[r2SCAN+rVV10] MgAl₂O₄(110) (Fd3̄m) on a Ga₂AsP(100) (P4̄m2) [zincblende (110)] substrate: work of separation W_sep = 1.16 J/m², shortest nearest-neighbor distance across the interface = 1.93 angstrom, interface dipole Δ = -1.16 eV
[r2SCAN+rVV10] NbPd₃(101) (I4/mmm) on a W(111) (Im3̄m) substrate: work of separation W_sep = 5.57 J/m², shortest nearest-neighbor distance across the interface = 2.57 angstrom, work function difference (NbPd₃ minus W) = -0.161 eV
[r2SCAN+rVV10] HoTl(111) (Pm3̄m) on a Zn(0001) (P6₃/mmc) substrate: work of separation W_sep = 1.78 J/m², shortest nearest-neighbor distance across the interface = 2.75 angstrom, work function difference (HoTl minus Zn) = -1.26 eV
[r2SCAN+rVV10] SnTe(100) (Fm3̄m) on a TiO₂(100) (P4₂/mnm) substrate: work of separation W_sep = 0.470 J/m², shortest nearest-neighbor distance across the interface = 2.37 angstrom, interface dipole Δ = -0.860 eV
[r2SCAN+rVV10] WSe₂(0001) (P6₃/mmc) on a Ba₂HfS₄(110) (I4/mmm) substrate: work of separation W_sep = 0.220 J/m², shortest nearest-neighbor distance across the interface = 3.11 angstrom, interface dipole Δ = -0.0484 eV
[r2SCAN+rVV10] PtTe(0001) (R3̄m) on an Y₃Ge₄(001) (Cmcm) substrate: work of separation W_sep = 1.25 J/m², shortest nearest-neighbor distance across the interface = 2.74 angstrom, work function difference (PtTe minus Y₃Ge₄) = 1.88 eV
[r2SCAN+rVV10] LaSeF(101̄4) (P6₃/mmc) on a BaTiO₃(100) (P4mm) substrate, lattice match 4: work of separation W_sep = 1.20 J/m², shortest nearest-neighbor distance across the interface = 2.02 angstrom, interface dipole Δ = -0.402 eV
[r2SCAN+rVV10] Li₂Te(111) (Fm3̄m) on a WSe₂(0001) (P6₃/mmc) substrate, lattice match 2: work of separation W_sep = 0.291 J/m², shortest nearest-neighbor distance across the interface = 2.90 angstrom, interface dipole Δ = -0.103 eV